CoNi4LiO6(131) (space group C2/m, no. 12) by r²SCAN → r2SCAN-calculated energy of nondissociative adsorption of H2 -0.14 eV